Computed values

Compound & Space group & Method & Interband imaginary permittivity ε″ at 3 eV & Interband imaginary permittivity ε″ at 5 eV \\
\hline
In₂La₆NO & Fm3̄m & r2SCAN+rVV10 & 6.4 & 7.1 \\
IrSn₄ & I4₁/acd & r²SCAN & 21 & 8.8 \\